First-principles data

Formula  Space group  Case  Functional  Remark  Result
TaAs  I41md, no. 109  freestanding 1.17-nm-thick (001)-oriented thin film, asymmetric slab of 8 atomic layers, ordered F adlayer (8.4 atoms/nm²) on the Ta-terminated top surface, 300 K, transport along the lower-conductivity in-plane <100> direction  DFT-r2SCAN  not checked against measurements  ballistic conductance per width 2.77 G₀/nm; ballistic conductance per cross-sectional area 0.183 ×10¹⁵ S/m²; ratio to the bulk's ballistic conductance per area 4.49; ratio to the bulk's conductivity (at the same constant relaxation time) 2.84
Ni2Al3  P-3m1  free-standing 0.2 nm thick (11-20) film, 1 atomic layer, 300 K, current along [1-100]  DFT-r2SCAN  not checked against measurements  ballistic conductance per width 3.09 G₀/nm; ballistic conductance per cross-sectional area 1.20 ×10¹⁵ S/m²; ratio to the bulk's ballistic conductance per area 2.08; ratio to the bulk's conductivity (at the same constant relaxation time) 1.38
TiAl  P4/mmm, no. 123  freestanding 3.01-nm-thick (111)-oriented thin film, hkl and uvw in the 4-atom cell basis, number of atomic layers = 13, temperature 300 K, transport direction [11-2]  PBEsol on rescaled r²SCAN geometries  not checked against measurements; functionals differ widely on its moments  ballistic conductance per width (Fermi level shifted by -0.2 eV) 21.0 G₀/nm; ballistic conductance per width (Fermi level shifted by -0.1 eV) 19.8 G₀/nm; ballistic conductance per width (Fermi level shifted by +0.1 eV) 19.8 G₀/nm; ballistic conductance per width (Fermi level shifted by +0.2 eV) 20.2 G₀/nm
Ru2Al3  I4/mmm, no. 139  freestanding 0.22-nm-thick (110)-oriented thin film, 1 atom thick, at 300 K, current in the [1-1-1] direction  DFT-r2SCAN  not checked against measurements; magnetic here, unlike the bulk, perhaps spuriously  ballistic conductance per width 2.51 G₀/nm; ballistic conductance per cross-sectional area 0.895 ×10¹⁵ S/m²; ratio to the bulk's ballistic conductance per area 2.74; ratio to the bulk's conductivity (at the same constant relaxation time) 2.84; share of the ballistic conductance in the better-conducting spin channel 50 %
OsAl  Pm-3m, no. 221  freestanding 1.91-nm-thick (110)-oriented thin film, number of atomic layers: 9, T: 300 K, transport axis: [1-10]  PBEsol on rescaled r²SCAN geometries  not checked against measurements  ballistic conductance per width 23.3 G₀/nm; ballistic conductance per cross-sectional area 0.948 ×10¹⁵ S/m²; ratio to the bulk's ballistic conductance per area 0.692; ratio to the bulk's conductivity (at the same constant relaxation time) 0.510
PdSi  Pnma  free-standing 0.61 nm thick (001) film, 8 atomic layers, both faces Si-terminated and cut 0.73 Å above the next Pd layer, 300 K, current along [100]  PBEsol on rescaled r²SCAN geometries  not checked against measurements  ballistic conductance per width (Fermi level shifted by -0.2 eV) 3.16 G₀/nm; ballistic conductance per width (Fermi level shifted by -0.1 eV) 2.83 G₀/nm; ballistic conductance per width (Fermi level shifted by +0.1 eV) 3.80 G₀/nm; ballistic conductance per width (Fermi level shifted by +0.2 eV) 3.74 G₀/nm
TiSi2  Fddd, no. 70  freestanding 2.98-nm-thick (001)-oriented thin film, axes a, b, c in increasing length, film of 14 atomic layers with an ordered F adsorbate layer of 5.1 atoms per nm² on top, conduction along [100] at 300 K  PBEsol on rescaled r²SCAN geometries  not checked against measurements  ballistic conductance per width 20.4 G₀/nm; ballistic conductance per cross-sectional area 0.533 ×10¹⁵ S/m²; ratio to the bulk's ballistic conductance per area 0.793; ratio to the bulk's conductivity (at the same constant relaxation time) 0.630; ratio to the clean film's ballistic conductance (along the same crystal direction) 0.976
NbAs  I41md, no. 109  freestanding 0.68-nm-thick (112)-oriented thin film, asymmetric slab of 6 atomic layers, ordered F adlayer of 3.2 atoms/nm² on the Nb-terminated top surface, T = 300 K, transport along [1-10]  RPBE on rescaled r²SCAN geometries  not checked against measurements; functionals differ widely on its moments; very sensitive to the Fermi level  ballistic conductance per width (Fermi level shifted by -0.2 eV) 1.81 G₀/nm; ballistic conductance per width (Fermi level shifted by -0.1 eV) 1.57 G₀/nm; ballistic conductance per width (Fermi level shifted by +0.1 eV) 2.00 G₀/nm; ballistic conductance per width (Fermi level shifted by +0.2 eV) 2.51 G₀/nm
WC  P-6m2, no. 187  freestanding 1.28-nm-thick (0001)-oriented thin film, conduction along [11-20] at 300 K, ordered array of 6.8 fluorine adatoms per nm² on the upper face of 9 atomic layers ending in tungsten on both sides  PBEsol + non-self-consistent spin-orbit coupling on rescaled r²SCAN geometries  not checked against measurements  ballistic conductance per width (Fermi level shifted by -0.2 eV) 6.04 G₀/nm; ballistic conductance per width (Fermi level shifted by -0.1 eV) 6.24 G₀/nm; ballistic conductance per width (Fermi level shifted by +0.1 eV) 6.21 G₀/nm; ballistic conductance per width (Fermi level shifted by +0.2 eV) 6.24 G₀/nm
Ta2N  P-3m1  free-standing 0.47 nm thick (01-11) film, 6 atomic layers, both faces Ta-terminated and cut 0.18 Å above the next N layer, 300 K, current along [11-2-3]  RPBE on rescaled r²SCAN geometries  not checked against measurements  ballistic conductance per width 4.37 G₀/nm; ballistic conductance per cross-sectional area 0.718 ×10¹⁵ S/m²; ratio to the bulk's ballistic conductance per area 0.856; ratio to the bulk's conductivity (at the same constant relaxation time) 0.443
TaP  I41md, no. 109  freestanding 0.57-nm-thick (001)-oriented thin film, asymmetric slab of 4 atomic layers, ordered F adlayer (9 atoms/nm²) on the Ta-terminated top surface, 300 K, transport along the lower-conductivity in-plane <100> direction  PBEsol + non-self-consistent spin-orbit coupling on rescaled r²SCAN geometries  not checked against measurements  ballistic conductance per width (Fermi level shifted by -0.2 eV) 2.77 G₀/nm; ballistic conductance per width (Fermi level shifted by -0.1 eV) 2.46 G₀/nm; ballistic conductance per width (Fermi level shifted by +0.1 eV) 2.73 G₀/nm; ballistic conductance per width (Fermi level shifted by +0.2 eV) 2.34 G₀/nm
Os2Al3  I4/mmm, no. 139  freestanding 1.76-nm-thick (110)-oriented thin film, number of atomic layers: 8, T: 300 K, transport axis: [1-1-1]  RPBE on rescaled r²SCAN geometries  not checked against measurements  ballistic conductance per width 8.08 G₀/nm; ballistic conductance per cross-sectional area 0.352 ×10¹⁵ S/m²; ratio to the bulk's ballistic conductance per area 1.18; ratio to the bulk's conductivity (at the same constant relaxation time) 0.759
Rh  Fm-3m, no. 225  freestanding 3.95-nm-thick (111)-oriented thin film, number of atomic layers: 18, T: 300 K, transport axis: [10-1]  PBEsol + non-self-consistent spin-orbit coupling on rescaled r²SCAN geometries  not checked against measurements; functionals differ widely on its moments  ballistic conductance per width 93.1 G₀/nm; ballistic conductance per cross-sectional area 1.84 ×10¹⁵ S/m²; ratio to the bulk's ballistic conductance per area 0.804; ratio to the bulk's conductivity (at the same constant relaxation time) 0.667
MoSi2  I4/mmm, no. 139  freestanding 1.13-nm-thick (110)-oriented thin film, 5 atomic layers thick, top surface covered by an ordered chlorine overlayer at 5.6 atoms nm⁻², T = 300 K, current ∥ [1-10]  RPBE on rescaled r²SCAN geometries  not checked against measurements  ballistic conductance per width 5.43 G₀/nm; ballistic conductance per cross-sectional area 0.368 ×10¹⁵ S/m²; ratio to the bulk's ballistic conductance per area 3.18; ratio to the bulk's conductivity (at the same constant relaxation time) 2.07; ratio to the clean film's ballistic conductance (along the same crystal direction) 0.959